DFT results

gas-phase dissociative ionization e⁻ + BH3(OMe2) → BH3⁺ + Me2O + 2 e⁻; PBE0-D3(BJ)//ωB97X-D3(BJ) (remark: not checked against measurements); 0 K thermochemical threshold energy: 12.56 eV
zinc-blende SiGe (F-43m, no. 216), B incorporated on the Ge sublattice complexed with a H interstitial, an ordered alloy, charge -1, spin 1/2, about C3v symmetry, nucleus: Si with 1 H at 1.75 Å and 3 Ge at 2.37 Å, with the most spin; PBEsol on HSE06 geometries (remark: this charge is never the stable one; probably depends on the cell's size); Voronoi spin population of the atom: 0.165 electrons
Al(CH3) adsorbed on Co(0001); rev-vdW-DF2; shortest interfacial Al–Co bond, adsorbate Al to surface Co: 2.42 angstrom; d_Al–C of the adsorbed species: 1.95 angstrom; d_C–H of the adsorbed species: 1.10 angstrom
c-silicon, substitutional S atom complexed with a substitutional Sn atom, spin magnetic moments of 1 and 0 μB in charge states +1 and 0, respectively; DD-r2SCAN (remark: such barriers missed their lab check, and real ones can be far lower); Marcus barrier height for electron trapping at the defect with charge +1: 0.65 eV
In dangling bond with two As and one O back bonds near the interface between HfO2 and In-terminated InAs(001), 0.3 Å into the InAs from interface 1, the upper cation-terminated (001) face of InAs against HfO2, total charge +1, reaction: In-H + H on an anion → bare In + H2; HISS (remark: one path at one site in one model; an end point may not be fully relaxed; not checked against measurements); initial-state energy relative to an isolated neutral dangling bond, gas-phase H2 and a hole at the valence-band maximum of InAs: -1.84 eV; E(TS) − E(neutral DB) − E(H2, gas) − E(hole at InAs VBM): -0.89 eV
F occupying the oxygen site in a-InGaZnO4 cooled from the melt at 270 K/ps, fourfold-coordinated O site, originally 1.83 Å from Ga, 2.02 Å from Zn, 2.14 and 2.21 Å from two In; r²SCAN (remark: a learned potential made the glass; not checked against measurements; one site in one model; in a larger cell the conduction band may take its electrons; includes a lasting rearrangement of the glass); (+/−) CTL below the CBM: -0.80 eV
an isolated pair of neutral Li and Ga atoms, lowest electronic state found, relative to the separate atoms; scalar-relativistic Hartree-Fock (remark: not checked against measurements); interaction energy at a separation of 0.7 Å: 77.38 eV; interaction energy at a separation of 0.8 Å: 47.86 eV; interaction energy at a separation of 0.9 Å: 30.88 eV; interaction energy at a separation of 1 Å: 20.79 eV; interaction energy at a separation of 1.1 Å: 14.50 eV; interaction energy at a separation of 1.2 Å: 10.36 eV
Si(001)/SiO2/ZrO2 stack, model's 2 Si atoms bonded to three Si and one H in the Si in a stack; PBEsol on HSE06 geometries (remark: atoms' shifts narrowly missed their lab check; one small model of the interface; the frozen core made Si's shifts 12% too large in test molecules); site-averaged Si 2p XPS binding energy shift from the mean peak position inside the Si (initial-state approximation): -0.12 eV; lower end of the range of initial-state Si 2p binding energy shifts from the average line inside the Si: -0.22 eV; highest Si 2p core-level binding-energy shift without final-state effects, measured from the mean line inside the silicon: -0.02 eV
N on O's site in amorphous In-Ga-Zn oxide (In:Ga:Zn = 3:1:1), at an O site originally bonded to Ga at 1.85 Å, Ga at 1.95 Å, In at 2.16 Å, Fermi level at the conduction band minimum, against ½N2 and ½O2; HISS (remark: a learned potential made the glass; not checked against measurements, and a related check on crystals missed; a single hole may be bound too weakly; one site in one model); defect formation energy E^f[X^q] for q = 0: 4.37 eV
HZO (HfZrO4) (Pc, no. 7), Pt incorporated on the Hf sublattice, μ_tot(q = -2) = 0 μB, μ_tot(q = -3) = 1 μB, q = -3 in a metastable atomic configuration; DD-r2SCAN (remark: one charge is never the lowest (negative U); the host also self-traps holes; such values missed their lab check); vertical PL energy, valence band hole captured by the defect at q = -3: 3.56 eV
clean W(110), reaction OctPO3H2 → C8H18O3P* + H* (by C-H scission; OctPO3H2 = octylphosphonic acid), 1.48 nm² surface unit cell; RPBE//r2SCAN+rVV10 (remark: not checked against measurements); ΔE, separated reactants → adsorbed products, annealed surface: -0.13 eV
gaseous InCl2(OH), name: dichloro(hydroxo)indium; ωB97M-V without VV10//ωB97X-D3(BJ) (remark: not checked against measurements); mean static electronic polarizability ⟨α⟩: 9.87 Å^3